Formula	System	Method	Remark	Electron affinity [eV]
ordered Sb$_{2}$S$_{1.5}$Te$_{1.5}$	sheet	LAK	doubtful	4.90
zirconium disulphide (ZrS$_{2}$)	sheet, +1.5% biaxial strain in its plane	PBEsol	-	5.94
WMoO4	sheet	optB88-vdW	-	5.78
AlBCO	sheet	r²SCAN	doubtful	2.56
lithium bromide (LiBr)	sheet, +3.2% biaxial strain in its plane	LAK	-	1.67
Sc2BiSbSe4Te2	sheet, -1% biaxial strain in its plane	PBEsol	doubtful	3.26
tungsten(IV) sulfide (WS$_{2}$)	sheet, +3% biaxial strain in its plane	PBE	-	4.40
ordered W$_{0.5}$Mo$_{0.5}$O$_{3}$	sheet, +2.4% uniaxial strain along a shortest lattice vector	PBE	doubtful	7.03